Relaxed structures from a DFT study of the gas-phase protolysis Al(CH3)F2 + HF → AlF3 + CH4

They can include metastable forms and fragments. Learned potentials proposed many of the starting structures.

The reactants' complex (1 Al, 1 C, 3 F and 4 H atoms, singlet), relaxed in ωB97X-D3(BJ):
9
pbc="F F F"
Al 0.033 -0.678 0.225
C -0.154 1.19 0.657
H 0.485 1.826 0.024
H 0.127 1.381 1.706
H -1.197 1.525 0.536
F -0.994 -1.826 0.832
F 1.527 -1.292 -0.282
F -0.346 -0.877 -1.783
H 0.52 -1.25 -1.915
